Calculated properties

- (100) surface of Si0.5Ge0.5 in the 2×1 reconstruction with one H at each end of every dimer, etch step (*Si)2SiH2 + H(g) → (*Si)SiH3 + *Si• (H• breaking the Si-Si back bond; once the site has reacted with 1 H2), at a site with one Si that starts bonded to H at 1.49, H at 1.49, Si at 2.35 and Si at 2.35 Å, whose 2.35 Å bond breaks, 1.22 nm² cell: r²SCAN+rVV10 (remark: one random arrangement of the alloy) length of the newly formed Si–H bond in the product 1.49 angstrom
- Cl-terminated Si(100)-(2×1), one Cl per dimer atom, etch step (*Si)2(*SiCl)SiCl + H(g) → Si-H-Si, with the radical bridging the two atoms whose bond has parted (H• breaking the Si-Si back bond), 1.18 nm² cell: r²SCAN+rVV10 (remark: its electronic state is in doubt) length of the newly formed Si-H bond in the product 1.64 angstrom
- β-Si3N4(0001) with 6.0 × 10^14 cm⁻² NH2 and 6.0 × 10^14 cm⁻² NH, etch step (*N)2SiF2 + H(g) → (*N)SiHF2 + *N• (H• breaking the Si-N back bond, from the Si side; once the site has reacted with 1 HF; the site also has a dative bond to *NH2), 1.50 nm² cell: r²SCAN+rVV10 length of the newly formed Si-H bond in the product 1.49 angstrom
- (0001) face of alpha-quartz SiO2 bearing 9.7 geminal silanols per square nanometer, etch step (*O)2SiF2 + H2(g) → (*O)SiHF2 + *OH (H2 breaking the Si-O back bond), 1.44 nm² cell: r²SCAN+rVV10 length of the newly formed Si–H bond in the product 1.46 angstrom, length of the newly formed O–H bond in the product 0.97 angstrom